[r²SCAN on r²SCAN+rVV10 geometries] isolated slab of 7 cation layers cleaved from bulk α-Al₂O₃ (corundum, R-3c) along the (0001) plane, indexing cell 4.8 × 4.8 × 13.0 Å, 2×2 surface supercell, bare faces, 2 Mg-for-Al and 1 O vacancy per 78 Å² cell, dopants in the surface cation layer (remark: the same calculation in r2SCAN+rVV10 missed its lab check): ΔE_seg from the slab center, negative if favorable = -0.498 eV per Mg
[r²SCAN+rVV10] substrate-free (100) film of beta-Ga₂O₃ (C2/m) made up of 6 cationic layers, indexed on a 12.2 × 3.0 × 5.8 Å cell, 2×1 cell, bare, doped with 1 Mg for Ga and 1 interstitial H per 35 Å² cell, dopants in the outermost cation layer (remark: this method missed its lab check): ΔE_seg from the slab center, negative if favorable = -0.455 eV per Mg
[r²SCAN+rVV10] a free-standing (10-10) film of 6 cation layers cut from wurtzite (P63mc) ZnO, 2×1 cell, bare, doped with 1 Mg for Zn per 34 Å² cell, dopants in the second cation layer (remark: this method missed its lab check): ΔE_seg from the slab center, negative if favorable = 0.005 eV per Mg